First-principles data

[optB88-vdW on rev-vdW-DF2 geometries] clean TiC(100) surface, ordered monolayer of the carboxylic acid C7H6O2 (R-COOH → RCOO* + ½ H2, R = phenyl), 3.57 molecules per nm², 1 per cell (remark: this kind of calculation missed its lab check; such changes were mostly too negative; noisy by about 0.05 eV): work function difference (coated minus uncoated) = -0.75 eV
[r2SCAN+rVV10 on rev-vdW-DF2 geometries] clean GaN(10-10) surface, ordered monolayer of the thiol C6HF5S (R-SH → RS* + H*, R = pentafluorophenyl, H* on a surface anion), 3.04 molecules per nm², 1 per cell (remark: this kind of calculation missed its lab check; such changes were mostly too negative): surface-dipole contribution to the work function change on coating (vacuum-level step, no band bending) = 0.50 eV
[rev-vdW-DF2] unmodified iridium (111), ordered monolayer of the carboxylic acid C5H10O2 (R-COOH → RCOO* + ½ H2, R = butyl), 3.93 molecules per nm², 1 per cell (remark: this kind of calculation missed its lab check; such changes were mostly too negative): work function difference (coated minus uncoated) = -2.04 eV
[rev-vdW-DF2] bare rutile TiO2(110), ordered monolayer of the phosphonic acid C2H7O3P (R-PO(OH)2 → RPO3H* + H*, R = ethyl, H* on a surface anion), 3.49 molecules per nm², 2 per cell (remark: this kind of calculation missed its lab check; sensitive to the slab's thickness; such changes were mostly too negative; protons moved, so the layer isn't quite the equation's product): surface-dipole contribution to the work function change on coating (vacuum-level step, no band bending) = -1.64 eV
[rev-vdW-DF2] bare Al(111), ordered monolayer of the phosphonic acid C4H11O3P (R-PO(OH)2 → RPO3H* + ½ H2, R = butyl), 4.84 molecules per nm², 1 per cell (remark: this kind of calculation missed its lab check; such changes were mostly too negative; a thicker slab binds a little more weakly): work function difference (coated minus uncoated) = -2.14 eV
[BEEF-vdW on rev-vdW-DF2 geometries] clean AlN(10-10) surface, ordered monolayer of the thiol C11H22S (R-SH → RS* + H*, R = undec-10-enyl, H* on a surface anion), 4.32 molecules per nm², 2 per cell (remark: this kind of calculation missed its lab check; such changes were mostly too negative): surface-dipole contribution to the work function change on coating (vacuum-level step, no band bending) = 0.00 eV
[r2SCAN+rVV10 on rev-vdW-DF2 geometries] bare TiN(100), ordered monolayer of the carboxylic acid C7H5F9O2 (R-COOH → RCOO* + ½ H2, R = 1H,1H,2H,2H-perfluorohexyl), 2.8 molecules per nm², 1 per cell (remark: this kind of calculation missed its lab check; such changes were mostly too negative): work function difference (coated minus uncoated) = 0.84 eV
[rev-vdW-DF2] bare α-Al2O3(1-102), ordered monolayer of the alcohol C18H38O (R-OH → RO* + H*, R = octadecyl, H* on a surface anion), 2.74 molecules per nm², 2 per cell (remark: this kind of calculation missed its lab check; such changes were mostly too negative): surface-dipole contribution to the work function change on coating (vacuum-level step, no band bending) = -0.61 eV
[r2SCAN+rVV10 on rev-vdW-DF2 geometries] unmodified tantalum (110), ordered monolayer of the phosphonic acid C7H9O3P (R-PO(OH)2 → RPO3H* + ½ H2, R = benzyl), 5.21 molecules per nm², 2 per cell (remark: this kind of calculation missed its lab check; such changes were mostly too negative): work function difference (coated minus uncoated) = -2.75 eV
[r2SCAN+rVV10 on rev-vdW-DF2 geometries] unmodified rhodium (111), ordered monolayer of the carboxylic acid C3H6O2 (R-COOH → RCOO* + ½ H2, R = ethyl), 5.36 molecules per nm², 1 per cell (remark: this kind of calculation missed its lab check; such changes were mostly too negative): work function difference (coated minus uncoated) = -1.63 eV
[rev-vdW-DF2] bare Ag(111), ordered monolayer of the amine C10H6F17N (R-NH2 → RNH2*, R = 1H,1H,2H,2H-perfluorodecyl), 2.78 molecules per nm², 1 per cell (remark: this kind of calculation missed its lab check; such changes were mostly too negative): work function difference (coated minus uncoated) = -0.95 eV
[BEEF-vdW on rev-vdW-DF2 geometries] m-HfO2(001) (hydroxylated, 7.6 bridging OH per nm²), ordered monolayer of the silanetriol C18H40O3Si (O-H* + R-Si(OH)3 → O-Si(OH)2R* + H2O, R = octadecyl), 3.79 molecules per nm², 1 per cell (remark: this kind of calculation missed its lab check; such changes were mostly too negative; the silanes aren't cross-linked): surface-dipole contribution to the work function change on coating (vacuum-level step, no band bending) = -0.56 eV